Simulation summary

HSE06 on r2SCAN geometries predicts that an In atom (neighbours O at 2.08, 2.09, 2.15, 2.20 and 2.32 Å; nearest metal Zn at 2.99 Å; 4.6 Å from the defect) at an O vacancy (charge +1; the missing O was bonded to 2 In and 2 Zn; nearest metals In at 1.8 Å, Zn at 1.8 Å, Zn at 2.4 Å, In at 2.4 Å and Zn at 3.7 Å) in amorphous In-Ga-Zn oxide (In:Ga:Zn = 2:1:3) (remark: a learned potential made the glass; it may ionize in a larger cell; this form is never the stable one in HSE06) has a spin-up minus spin-down s-electron count in the atomic PAW sphere of 0.005 electrons, a p-orbital spin population in the atom's PAW sphere of 0.002 electrons and a net spin of d character in the atom's projector augmented-wave sphere of 0.001 electrons.

r2SCAN predicts that a Zn atom (neighbours O at 1.94, 1.97, 2.03 and 2.24 Å; nearest metal Zn at 2.75 Å; 2.28 Å from the defect) at an O vacancy (charge +1; the missing O was bonded to 2 In and 2 Zn; nearest metals In at 1.8 Å, Zn at 2.3 Å, In at 2.6 Å, Zn at 3.2 Å and Zn at 3.3 Å) in amorphous indium zinc oxide with an atomic In:Zn ratio of 1:3 (remark: a learned potential made the glass; it may ionize in a larger cell; this form is never the stable one in HSE06) has a spin-up minus spin-down s-electron count in the atomic PAW sphere of 0.004 electrons, a p-orbital spin population in the atom's PAW sphere of 0.004 electrons and a net spin of d character in the atom's projector augmented-wave sphere of 0.005 electrons.

LAK on r2SCAN geometries predicts that an In atom (neighbours O at 2.10, 2.11, 2.13, 2.26, 2.31 and 2.34 Å; nearest metal Ga at 3.09 Å; 4.88 Å from the defect) at an O vacancy (charge +1; the missing O was bonded to 3 Ga; nearest metals Ga at 1.9 Å, Ga at 2.0 Å, Ga at 2.5 Å, In at 3.2 Å and Ga at 3.3 Å) in amorphous In-Ga oxide (In:Ga = 1:2) (remark: a learned potential made the glass; it may ionize in a larger cell; this form is never the stable one in HSE06) has a spin-up minus spin-down s-electron count in the atomic PAW sphere of 0.003 electrons, a p-orbital spin population in the atom's PAW sphere of 0.001 electrons and a net spin of d character in the atom's projector augmented-wave sphere of 0.000 electrons.

LAK on r2SCAN geometries predicts that an O atom (neighbours Ga at 1.84 Å (which has 3 O), Ga at 1.88 Å (4 O), Zn at 2.02 Å (4 O); 3.26 Å from the defect) at an O vacancy holding one H (charge 0; as H on metal; the missing O was bonded to 2 Ga and 1 Zn; nearest metals Zn at 1.4 Å, Ga at 1.9 Å, Ga at 2.3 Å, Zn at 3.1 Å and Zn at 3.7 Å) in amorphous multicomponent oxide with In, Ga and Zn cations in a mole ratio of 1:3:2 (remark: a learned potential made the glass; this form is never the stable one in HSE06) has a spin-up minus spin-down s-electron count in the atomic PAW sphere of 0.004 electrons and a p-orbital spin population in the atom's PAW sphere of 0.056 electrons.

r2SCAN gives a Ga atom (neighbours O at 1.80, 1.82, 1.88 and 2.00 Å; nearest metal Ga at 2.68 Å; 2.4 Å from the defect) at an O vacancy (charge +1; the missing O was bonded to 3 Ga; nearest metals Ga at 1.7 Å, Ga at 2.4 Å, Zn at 3.3 Å, Zn at 3.4 Å and Ga at 3.5 Å) in amorphous gallium zinc oxide with an atomic Ga:Zn ratio of 2:1 (remark: a learned potential made the glass; this form is never the stable one in HSE06) a spin-up minus spin-down s-electron count in the atomic PAW sphere of 0.003 electrons, a p-orbital spin population in the atom's PAW sphere of 0.010 electrons and a net spin of d character in the atom's projector augmented-wave sphere of 0.009 electrons.

r2SCAN predicts that an O atom (neighbours Ga at 1.88 Å (which has 5 O), Ga at 1.91 Å (6 O), Ga at 1.94 Å (4 O); 2.69 Å from the defect) at an O vacancy (charge +1; the missing O was bonded to 3 Ga; nearest metals Ga at 1.7 Å, Ga at 1.7 Å, Ga at 2.5 Å, Ga at 3.1 Å and Ga at 3.1 Å) in Ga2O3 in the amorphous phase (remark: a learned potential made the glass; this form is never the stable one in HSE06) has a spin-up minus spin-down s-electron count in the atomic PAW sphere of 0.012 electrons and a p-orbital spin population in the atom's PAW sphere of 0.091 electrons.

r2SCAN predicts that a Ga atom (neighbours O at 1.89, 1.91, 1.91, 1.93 and 2.08 Å; nearest metal Ga at 2.81 Å; 4.93 Å from the defect) at an O vacancy (charge +1; the missing O was bonded to 1 In, 1 Ga and 1 Zn; nearest metals Ga at 1.9 Å, Zn at 2.3 Å, In at 2.5 Å, Ga at 3.2 Å and Zn at 3.2 Å) in amorphous In-Ga-Zn oxide (In:Ga:Zn = 1:2:1) (remark: a learned potential made the glass; this form is never the stable one in HSE06) has a spin-up minus spin-down s-electron count in the atomic PAW sphere of 0.005 electrons, a p-orbital spin population in the atom's PAW sphere of 0.004 electrons and a net spin of d character in the atom's projector augmented-wave sphere of 0.001 electrons.

HSE06 on r2SCAN geometries predicts that an In atom (neighbours O at 2.09, 2.13, 2.15, 2.60 and 2.61 Å; nearest metal Zn at 3.04 Å; 2.01 Å from the defect) with the most spin in its sphere at an O vacancy (charge +1; the missing O was bonded to 2 In and 2 Zn; nearest metals Zn at 1.8 Å, Zn at 1.9 Å, In at 2.0 Å, In at 2.4 Å and Ga at 3.7 Å) in amorphous In-Ga-Zn oxide (In:Ga:Zn = 2:1:1) (remark: a learned potential made the glass; it may ionize in a larger cell; this form is never the stable one in HSE06) has a spin-up minus spin-down s-electron count in the atomic PAW sphere of 0.074 electrons, a p-orbital spin population in the atom's PAW sphere of 0.037 electrons and a net spin of d character in the atom's projector augmented-wave sphere of 0.005 electrons.

r2SCAN predicts that a Ga atom (neighbours O at 1.84, 1.84 and 1.88 Å; nearest metal Ga at 3.03 Å; 1.98 Å from the defect) with the most spin in its sphere at an O vacancy (charge +1; the missing O was bonded to 2 In, 1 Ga and 1 Zn; nearest metals Ga at 2.0 Å, Zn at 2.5 Å, In at 2.7 Å, In at 3.1 Å and In at 3.6 Å) in amorphous multicomponent oxide with In, Ga and Zn cations in a mole ratio of 3:2:1 (remark: a learned potential made the glass; it may ionize in a larger cell; this form is never the stable one in HSE06) has a spin-up minus spin-down s-electron count in the atomic PAW sphere of 0.102 electrons, a p-orbital spin population in the atom's PAW sphere of 0.097 electrons and a net spin of d character in the atom's projector augmented-wave sphere of 0.007 electrons.

r2SCAN predicts that an O atom (neighbours Ga at 1.87 Å (which has 4 O), In at 2.11 Å (4 O), In at 2.13 Å (5 O); 3.18 Å from the defect) at an O vacancy (charge +1; the missing O was bonded to 3 In and 1 Ga; nearest metals In at 2.0 Å, In at 2.3 Å, In at 2.5 Å, Ga at 2.7 Å and Zn at 3.5 Å) in a-InGaZnO4 (low density, 4.75 g/cc) (remark: a learned potential made the glass; this form is never the stable one in HSE06) has a spin-up minus spin-down s-electron count in the atomic PAW sphere of 0.004 electrons and a p-orbital spin population in the atom's PAW sphere of 0.064 electrons.

LAK on r2SCAN geometries predicts that a Zn atom (neighbours O at 1.85, 1.88 and 1.93 Å; nearest metal Ga at 2.78 Å; 2.17 Å from the defect) at an O vacancy (charge +1; the missing O was bonded to 1 In and 2 Zn; nearest metals In at 2.0 Å, Zn at 2.1 Å, Zn at 2.2 Å, In at 3.3 Å and Ga at 3.5 Å) in amorphous In-Ga-Zn oxide (In:Ga:Zn = 3:1:2) (remark: a learned potential made the glass; this form is never the stable one in HSE06) has a spin-up minus spin-down s-electron count in the atomic PAW sphere of 0.001 electrons, a p-orbital spin population in the atom's PAW sphere of 0.010 electrons and a net spin of d character in the atom's projector augmented-wave sphere of 0.012 electrons.

HSE06 on r2SCAN geometries gives an In atom (neighbours O at 2.06, 2.07, 2.08, 2.17 and 2.23 Å; nearest metal Ga at 3.05 Å; 2.83 Å from the defect) at an O vacancy holding two H (charge +1; as two H on metals; the missing O was bonded to 1 In and 3 Zn; nearest metals Zn at 1.8 Å, Zn at 2.1 Å, In at 2.1 Å, Zn at 2.6 Å and Zn at 3.5 Å) in amorphous In-Ga-Zn oxide (In:Ga:Zn = 1:1:2) (remark: a learned potential made the glass; this form is never the stable one in HSE06) a spin-up minus spin-down s-electron count in the atomic PAW sphere of -0.001 electrons, a p-orbital spin population in the atom's PAW sphere of -0.001 electrons and a net spin of d character in the atom's projector augmented-wave sphere of 0.000 electrons.

LAK on r2SCAN geometries predicts that an O atom (neighbours Ga at 1.84 Å (which has 3 O), In at 2.06 Å (6 O), Zn at 2.10 Å (5 O); 3.15 Å from the defect) at an O vacancy (charge +1; the missing O was bonded to 2 In and 2 Ga; nearest metals Ga at 1.9 Å, In at 2.3 Å, Ga at 2.5 Å, In at 2.8 Å and In at 3.6 Å) in amorphous multicomponent oxide with In, Ga and Zn cations in a mole ratio of 2:3:1 (remark: a learned potential made the glass; it may ionize in a larger cell; this form is never the stable one in HSE06) has a spin-up minus spin-down s-electron count in the atomic PAW sphere of 0.005 electrons and a p-orbital spin population in the atom's PAW sphere of 0.053 electrons.

LAK on r2SCAN geometries gives an O atom (neighbours Ga at 1.84 Å (which has 3 O), Zn at 2.00 Å (4 O), Zn at 2.04 Å (4 O), Zn at 2.22 Å (4 O); 2.8 Å from the defect) at an O vacancy (charge +1; the missing O was bonded to 1 Ga and 2 Zn; nearest metals Ga at 1.8 Å, Zn at 1.9 Å, Zn at 2.0 Å, Zn at 3.2 Å and Ga at 3.2 Å) in amorphous Ga-Zn oxide (Ga:Zn = 1:5) (remark: a learned potential made the glass; this form is never the stable one in HSE06) a spin-up minus spin-down s-electron count in the atomic PAW sphere of 0.006 electrons and a p-orbital spin population in the atom's PAW sphere of 0.064 electrons.

LAK on r2SCAN geometries predicts that a Ga atom (neighbours O at 1.81, 1.84, 1.85 and 1.86 Å; nearest metal Ga at 3.05 Å; 4.64 Å from the defect) at an O vacancy (charge +1; the missing O was bonded to 2 Ga and 1 Zn; nearest metals Zn at 1.5 Å, Ga at 1.8 Å, Ga at 3.0 Å, Ga at 3.1 Å and Ga at 3.3 Å) in amorphous gallium zinc oxide with an atomic Ga:Zn ratio of 1:1 (remark: a learned potential made the glass; this form is never the stable one in HSE06) has a spin-up minus spin-down s-electron count in the atomic PAW sphere of 0.001 electrons, a p-orbital spin population in the atom's PAW sphere of 0.001 electrons and a net spin of d character in the atom's projector augmented-wave sphere of 0.000 electrons.

HSE06 on r2SCAN geometries gives an In atom (neighbours O at 2.10, 2.14, 2.16, 2.16, 2.17 and 2.34 Å; nearest metal Ga at 2.95 Å; 4.62 Å from the defect) at an O vacancy (charge +1; the missing O was bonded to 3 Ga; nearest metals Ga at 1.5 Å, Ga at 2.4 Å, Ga at 2.7 Å, Ga at 2.8 Å and Ga at 3.1 Å) in amorphous indium gallium oxide with an atomic In:Ga ratio of 1:5 (remark: a learned potential made the glass; it may ionize in a larger cell; this form is never the stable one in HSE06) a spin-up minus spin-down s-electron count in the atomic PAW sphere of 0.011 electrons, a p-orbital spin population in the atom's PAW sphere of 0.004 electrons and a net spin of d character in the atom's projector augmented-wave sphere of 0.001 electrons.

LAK on r2SCAN geometries gives an H atom (neighbours Zn at 1.69 Å (which has 4 O), In at 2.04 Å (4 O); nearest O at 2.35 and 2.56 Å) at interstitial H (charge 0; as H on metal; nearest metals Zn at 1.7 Å, In at 2.0 Å, Zn at 3.1 Å, In at 3.2 Å and Ga at 3.3 Å) in amorphous multicomponent oxide with In, Ga and Zn cations in a mole ratio of 2:1:2 (remark: a learned potential made the glass; the structure isn't a minimum in HSE06; this form is never the stable one in HSE06) a spin-up minus spin-down s-electron count in the atomic PAW sphere of 0.136 electrons.

HSE06 on r2SCAN geometries predicts that an In atom (neighbours O at 2.15, 2.19, 2.20, 2.21, 2.21 and 2.29 Å; nearest metal Zn at 2.98 Å; 5.6 Å from the defect) at an O vacancy (charge +1; the missing O was bonded to 2 In and 1 Zn; nearest metals In at 2.0 Å, Zn at 2.1 Å, In at 2.3 Å, In at 3.1 Å and Zn at 3.8 Å) in amorphous indium zinc oxide with an atomic In:Zn ratio of 1:1 (remark: a learned potential made the glass; it may ionize in a larger cell; this form is never the stable one in HSE06) has a spin-up minus spin-down s-electron count in the atomic PAW sphere of 0.002 electrons, a p-orbital spin population in the atom's PAW sphere of 0.001 electrons and a net spin of d character in the atom's projector augmented-wave sphere of 0.000 electrons.

r2SCAN gives an In atom (neighbours O at 2.04, 2.18, 2.20, 2.24, 2.31 and 2.31 Å; nearest metal Zn at 3.18 Å; 5.31 Å from the defect) at an O vacancy (charge +1; the missing O was bonded to 1 In, 1 Ga and 1 Zn; nearest metals Ga at 1.9 Å, Zn at 2.3 Å, In at 2.6 Å, Zn at 3.0 Å and In at 3.5 Å) in amorphous In-Ga-Zn oxide (In:Ga:Zn = 4:2:3) (remark: a learned potential made the glass; it may ionize in a larger cell; this form is never the stable one in HSE06) a spin-up minus spin-down s-electron count in the atomic PAW sphere of 0.003 electrons, a p-orbital spin population in the atom's PAW sphere of 0.002 electrons and a net spin of d character in the atom's projector augmented-wave sphere of 0.001 electrons.

LAK on r2SCAN geometries predicts that an O atom (neighbours Ga at 1.81 Å (which has 3 O), Zn at 1.99 Å (4 O), In at 2.11 Å (6 O); 2.96 Å from the defect) at an O vacancy (charge +1; the missing O was bonded to 1 Ga and 2 Zn; nearest metals Zn at 1.8 Å, Ga at 1.9 Å, Zn at 2.3 Å, Zn at 3.5 Å and Zn at 3.6 Å) in amorphous multicomponent oxide with In, Ga and Zn cations in a mole ratio of 1:1:4 (remark: a learned potential made the glass; this form is never the stable one in HSE06) has a spin-up minus spin-down s-electron count in the atomic PAW sphere of 0.007 electrons and a p-orbital spin population in the atom's PAW sphere of 0.091 electrons.

HSE06 on r2SCAN geometries predicts that an O atom (neighbours Ga at 1.82 Å (which has 4 O), Ga at 1.88 Å (3 O), Zn at 2.18 Å (5 O); 2.97 Å from the defect) at an O vacancy holding one H (charge 0; as H on metal; the missing O was bonded to 3 Ga; nearest metals Ga at 1.5 Å, Ga at 1.8 Å, Ga at 2.1 Å, Ga at 3.2 Å and Ga at 3.7 Å) in amorphous Ga-Zn oxide (Ga:Zn = 5:1) (remark: a learned potential made the glass; this form is never the stable one in HSE06) has a spin-up minus spin-down s-electron count in the atomic PAW sphere of 0.007 electrons and a p-orbital spin population in the atom's PAW sphere of 0.051 electrons.

LAK on r2SCAN geometries gives a Ga atom (neighbours O at 1.80, 1.84 and 1.87 Å; nearest metal Ga at 2.94 Å; 1.86 Å from the defect) with the most spin in its sphere at an O vacancy (charge +1; the missing O was bonded to 1 In and 2 Ga; nearest metals Ga at 1.8 Å, Ga at 1.9 Å, In at 2.2 Å, Ga at 3.0 Å and Ga at 3.2 Å) in amorphous multicomponent oxide with In, Ga and Zn cations in a mole ratio of 1:4:1 (remark: a learned potential made the glass; this form is never the stable one in HSE06) a spin-up minus spin-down s-electron count in the atomic PAW sphere of 0.060 electrons, a p-orbital spin population in the atom's PAW sphere of 0.087 electrons and a net spin of d character in the atom's projector augmented-wave sphere of 0.014 electrons.

HSE06 on r2SCAN geometries predicts that a Ga atom (neighbours O at 1.79, 1.86 and 1.86 Å; nearest metal Zn at 2.55 Å; 1.63 Å from the defect) with the most spin in its sphere at an O vacancy (charge +1; the missing O was bonded to 1 Ga and 2 Zn; nearest metals Ga at 1.6 Å, Zn at 1.7 Å, Zn at 2.6 Å, Ga at 3.0 Å and Zn at 3.7 Å) in amorphous multicomponent oxide with In, Ga and Zn cations in a mole ratio of 1:3:6 (remark: a learned potential made the glass; this form is never the stable one in HSE06) has a spin-up minus spin-down s-electron count in the atomic PAW sphere of 0.057 electrons, a p-orbital spin population in the atom's PAW sphere of 0.105 electrons and a net spin of d character in the atom's projector augmented-wave sphere of 0.017 electrons.

HSE06 on r2SCAN geometries gives an In atom (neighbours O at 2.14, 2.14, 2.16, 2.17, 2.23 and 2.28 Å; nearest metal In at 3.25 Å; 4.87 Å from the defect) at an O vacancy holding two H (charge +1; as H2; the missing O was bonded to 3 Ga; nearest metals Ga at 1.8 Å, Ga at 2.2 Å, Ga at 2.3 Å, Ga at 3.3 Å and In at 3.4 Å) in amorphous In-Ga oxide (In:Ga = 1:1) (remark: a learned potential made the glass; it may ionize in a larger cell; this form is never the stable one in HSE06) a spin-up minus spin-down s-electron count in the atomic PAW sphere of 0.008 electrons, a p-orbital spin population in the atom's PAW sphere of 0.004 electrons and a net spin of d character in the atom's projector augmented-wave sphere of 0.001 electrons.